DFT results

- wurtzite AlN, Be_Al-O_N, most favourable atomic arrangement for each defect charge: r2SCAN (remark: not checked against measurements) lowest principal value of the elastic dipole (positive if it expands the crystal) (charge 0) -7.4 eV, middle principal value of the elastic dipole (positive if it expands the crystal) (charge 0) -7.3 eV, highest principal value of the elastic dipole (positive if it expands the crystal) (charge 0) -0.9 eV
- β-Ga2O3, Cd_Ga, charge +1, spin 1, on the Ga site with 6 O at a mean 2.00 Å, about Cs symmetry, nucleus: O with 3 Ga at 1.88 to 2.04 Å and 1 Cd at 2.20 Å, 2.78 Å from the atom with the most spin, mean of 2 alike: r2SCAN on HSE06 geometries (remark: in a test radical the isotropic part was over 25% off the all-electron value) isotropic ¹⁷O hyperfine coupling a -12.7 MHz, axial ¹⁷O hyperfine coupling b (A∥ = a + 2b) -11.2 MHz